We ran PBEsol on 1L Ga2SeTe2 (α-In2Se3 prototype, bottom→top Se-Ga-Te-Ga-Te) (ref. polar phase with the 4-coordinated metal on the bottom, reversed-polarization state, fully relaxed lattice) (remark: not checked against measurements; rough, as the gap is nearly or fully closed; the gap closes away from the polar form, so it's sensitive to the k-mesh) and found that its energy relative to the polar form is 47.86 meV per 5-atom cell.